Computed values

With ωB97M-V without VV10//ωB97X-D3(BJ), we obtain for gaseous BH(NH2) (name: amidohydridoboron) (remark: not checked against measurements) an isotropic static electronic polarizability of 4.46 Å^3.

Calculations on gaseous SnMeCl (name: chloro(methyl)tin) with ωB97M-V without VV10//ωB97X-D3(BJ) (remark: not checked against measurements) yield an isotropic static electronic polarizability of 10.7 Å^3.